Si dangling bond (backed by two N and one O) with added S near the interface of SiO2 on Si3N4, at a depth of 0.7 Å in amorphous Si3N4 from interface 2 / HSE06 (remark: one site in one model; this method missed its lab check) / isotropic S-33 hyperfine coupling constant of the atom with the largest spin density, charge state 0 15.9 MHz
substitutional S on the site of a threefold N with two Al and one Ga neighbours, near the SiO2/polar Al0.25Ga0.75N interface, 1.0 Å inside Al0.25Ga0.75N from interface 2, SiO2/Al0.25Ga0.75N on the (000-1) N face / HSE06 (remark: one site in one model; this method missed its lab check) / isotropic S-33 hyperfine coupling constant of the atom with the largest spin density, charge state +1 128.8 MHz